{"formula": "an extra Nb atom in amorphous Ta40W35Si25", "case": "relaxed from the largest voids, mean over sites", "xc": "r2SCAN meta-GGA", "remark": "a learned potential made the glass", "Bader effective charge of Nb at its stable site, positive for electron loss [e]": 0.51, "volume of the Bader basin of Nb at its resting site [Å3]": 15.5, "on-site magnetic moment of niobium in its relaxed configuration [μB]": 0, "d_min(Nb–X) at rest, X = any neighbouring atom [Å]": 2.50}
{"formula": "ZrSi2", "sg": "Cmcm", "case": "Nb on Zr's site", "xc": "r2SCAN meta-GGA", "q_Bader(Nb) [e]": 1.01, "Nb site moment, m(Nb) [μB]": 0, "relaxation volume [Å3]": -5.6, "shortest Nb-Si interatomic distance [Å]": 2.69}